{"formula": "a-SnO2", "case": "reaction Sn-O + H2O → Sn-OH + H-O of one molecule with one Sn-O bond, molecule still intact beside one typical 2.22 Å bond, original first shell of the target Sn: 7 O, of the leaving O: 3 Sn at 113° and 139° to the bond", "xc": "r2SCAN+rVV10", "remark": "a learned potential made the glass; other bonds change too", "distance from the attacked Sn to the leaving O [Å]": 2.60, "distance from the attacked Sn to the molecule's O [Å]": 2.12, "distance from the molecule's O to the transferred H [Å]": 1.00, "distance from the leaving O to the transferred H [Å]": 3.44}